Simulation summary

Compound; Case; Theory; Remark; Result
fluorine-passivated Si(100)-2×1 surface with one fluorine atom on each dimer atom; "etch step (*O)(*Si)(*SiF)SiF + HF(g) → (*O)(*Si)SiF2 + *SiHF (HF breaking the Si-Si dimer bond; O inserted in one of its back bonds), lateral cell size: 1.18 nm²"; transition-state theory on r2SCAN+rVV10; this method missed its lab check on barriers; "log10 of the elementary-step rate per free surface site in s⁻¹ from the gas at p = 1 Torr and T = 25 °C -15.8; log10 of the elementary-step rate per free surface site in s⁻¹ from the gas at p = 1 Torr and T = 250 °C -7.7; log10 of the elementary-step rate per free surface site in s⁻¹ from the gas at p = 1 Torr and T = 600 °C -3.2; log10 of the elementary-step rate constant in s⁻¹ from the adsorbed state at T = 25 °C -13.1; log10 of the elementary-step rate constant in s⁻¹ from the adsorbed state at T = 250 °C -2.4; log10 of the elementary-step rate constant in s⁻¹ from the adsorbed state at T = 600 °C 3.3"
a-SiO₂ with Si-CH₃ species at an areal density of 4.1 nm⁻²; etch step (*O)3Si(CH3) + H2O(g) → (*O)2Si(CH3)(OH) + *OH (H2O breaking the Si-O back bond), Si site, reactant r(Si-O) = 1.61, 1.64, 1.66 Å and r(Si-C) = 1.84 Å, rupture of the 1.66 Å bond, A_cell = 1.45 nm²; transition-state theory on HSE06-D3(BJ)//r2SCAN+rVV10; "r2SCAN+rVV10 missed its lab check on barriers; may include the release of crowding strain; one patch of a glass that a learned potential made; one site of one small amorphous model"; "log10 of the elementary-step rate per free surface site in s⁻¹ from the gas at p = 1 Torr and T = 25 °C -18.1; log10 of the elementary-step rate per free surface site in s⁻¹ from the gas at p = 1 Torr and T = 250 °C -9.2; log10 of the elementary-step rate per free surface site in s⁻¹ from the gas at p = 1 Torr and T = 600 °C -4.4; log10 of the elementary-step rate constant in s⁻¹ from the adsorbed state at T = 25 °C -14.6; log10 of the elementary-step rate constant in s⁻¹ from the adsorbed state at T = 250 °C -3.4; log10 of the elementary-step rate constant in s⁻¹ from the adsorbed state at T = 600 °C 2.6"
hydrogen-passivated (2×1) reconstruction of the silicon (001) surface, outside the reaction site; reaction Si2H6(g) → SiH3* + SiH3* (dissociative adsorption) at neighbouring atoms of two dimers in one row (bare Ge and bare Ge), 2.36 nm² simulation cell; transition-state theory on HSE06-D3(BJ)//r2SCAN+rVV10; r2SCAN+rVV10 missed its lab check on barriers; "common logarithm of the barrier-crossing frequency per free site, in s⁻¹, from the gas at 1 Torr and 400 °C 2.8; common logarithm of the barrier-crossing frequency per free site, in s⁻¹, from the gas at 1 Torr and 600 °C 2.6; common logarithm of the barrier-crossing frequency per free site, in s⁻¹, from the gas at 1 Torr and 800 °C 2.5; common logarithm of the barrier-crossing frequency per free site, in s⁻¹, from the gas at 1 Torr and 1000 °C 2.4; log10 k_ads→TS (k in s⁻¹) at 400 °C 8.6; log10 k_ads→TS (k in s⁻¹) at 600 °C 9.2"